First-principles data

Al2Co3Ge2 [Immm, No. 71], +1% biaxial strain in the (100) plane
functional: CHGNet 0.3.0 (machine-learned potential)
energy relative to the unstrained cell: 1.094 meV/atom
mean in-plane stress, positive in tension: 1.277 GPa